compound; space group; theory; calculated minimum vertical gap between the valence and conduction bands [eV]; calculated band gap in the presence of spin-orbit coupling [eV]
BiSiAsO6; P312; HSE06; 4.55; 3.47